Calculated properties

Compound & Space group & System & Theory & ¹⁴N principal hyperfine coupling constant (smallest in magnitude) [MHz] & Principal component of A(¹⁴N) with the second-largest magnitude [MHz] & Principal ¹⁴N hyperfine coupling constant of largest magnitude [MHz] & Part of the ¹⁴N hyperfine constant a$_{iso}$ due to core-electron spin polarization [MHz] \\
\hline
wurtzite GaN & P63mc & W on Ga's site, charge +1, spin 1, about C3v symmetry, nucleus: N with 3 Ga at 1.98 Å and 1 W at 2.03 Å, 2.03 Å from the atom with the most spin & HSE06 & -1.81 & -1.81 & -5.08 & -0.79 \\
β-Si$_{3}$N$_{4}$ & - & substitutional Re on the Si site, charge +2, spin 1/2, about Cs symmetry, nucleus: N with 2 Si at 1.78 to 1.80 Å and 1 Re at 1.84 Å, 1.84 Å from the atom with the most spin, mean of 2 alike & HSE06 & -0.16 & -4.69 & -7.52 & 0.28 \\